crystal & symmetry & system & theory & remark & work function Φ [eV] \\
\hline
Ti2Al(010) surface & Pnma & 9.0 Å thick layer & MS-B86bl & - & 4.22 \\
TiTaSb(100) surface & I4/mmm & 4.0 Å thick layer & r²SCAN+SOC & - & 4.23 \\
CoPtNi2(100) surface & I-4m2 & 5.4 Å thick layer & HSE06 & doubtful: the run may have ended in a false, metastable or unconverged electronic or spin state & 4.38 \\
Sc4Ir2Si & R-3m & (0001) surface, 14.6 Å film & r²SCAN & - & 2.61 \\
TiAuAl & F-43m & (110) surface, 12.8 Å film & LDA & - & 3.93 \\
Ca2Ag & - & thin film exposing the (10-10) face, about 7 Å thick, with strontium in place of the outermost calcium & optB86b-vdW & - & 2.68 \\
MgZrPdZn(110) surface & F-43m & 13.7 Å thick layer & r²SCAN+SOC & - & 3.89 \\
Nb5Se4(101) surface & I4/m & 6.4 Å thick layer & HSE06 & - & 3.84 \\
In3SbTe2(100) surface & Immm & 6.5 Å thick layer & LDA & - & 4.55 \\
Zr3Sn(111) surface & Pm-3m & 12.7 Å thick layer & v2-sregTM & - & 4.17 \\
SrPt4Ga2 & P42/mnm & (001) surface, 4.0 Å film & optB88-vdW & - & 3.84 \\
Fe2Co3 & R-3m & (0001) surface, 8.1 Å film & PBEsol & - & 4.42 \\